{"compound": "α-Al2O3", "space_group": "R-3c", "system": "N on O's site next to Y on Al's site, charge +1, atom: Al with 5 O at 1.79 to 2.05 Å and 1 N at 1.89 Å, 1.9 Å from the defect", "method": "HSE06 ΔSCF on r2SCAN geometries", "remark": "such values missed their lab check, which had only other elements", "Al 2p core-level shift relative to the perfect crystal [eV]": 0.41}
{"compound": "Al2O3 layer on the 4H-SiC(0001) surface", "system": "Al atom (bonded to 5 O at 1.82 to 2.01 Å; 1.7 Å from the defect's centre; 1.9 Å into the amorphous Al2O3 from the interface at the C face (000-1) of 4H-SiC) at an O vacancy (charge +2; 2.1 Å into the amorphous Al2O3 from the interface at the C face (000-1) of 4H-SiC) in a stack", "method": "r2SCAN ΔSCF on HSE06 geometries", "remark": "atoms' shifts narrowly missed their lab check; one small model of the interface; includes a wider rearrangement of the stack; the frozen core made Al's shifts 12% off in test molecules", "E_B − ⟨E_B⟩ for Al 2p (average taken inside the amorphous Al2O3 without the defect) [eV]": 0.93}
{"compound": "rhombohedral LaAlO3", "space_group": "R-3c", "system": "Ca on La's site next to interstitial H, charge 0, atom: Al with 6 O at 1.82 to 2.05 Å, 2.0 Å from the defect", "method": "HSE06 ΔSCF on r2SCAN geometries", "remark": "such values missed their lab check, which had only other elements", "Al 2p core-level shift relative to the perfect crystal [eV]": 0.23}
{"compound": "amorphous Al2O3 on amorphous SiO2", "system": "Al atom (bonded to 3 O at 1.72 to 1.97 Å and 1 Al at 2.57 Å; 2.6 Å from the defect's centre; 0.7 Å into the amorphous Al2O3 from the interface) at an O vacancy with added H (charge -1; 1.4 Å into the amorphous Al2O3 from the interface) in a stack", "method": "r2SCAN ΔSCF on HSE06 geometries", "remark": "atoms' shifts narrowly missed their lab check; one small model of the interface; includes a wider rearrangement of the stack; the frozen core made Al's shifts 12% off in test molecules", "Al 2p chemical shift relative to the same atom in the absence of the defect [eV]": -1.37}